Simulation summary

Formula  Symmetry  Functional  Calculated Eg^dir [eV]
Pb3SnTi2O9  Cm  r2SCAN meta-GGA  3.034